crystal & space group & functional & maximum local magnetic moment [μB] & saturation magnetization [T] & energy advantage of parallel spin alignment over the best alternative arrangement [meV per magnetic atom] \\
\hline
Be$_{2}$CrTe$_{3}$ & P4$_{2}$/mmc, #131 & DFT-r2SCAN & 3.69 & 0.00 & -27 \\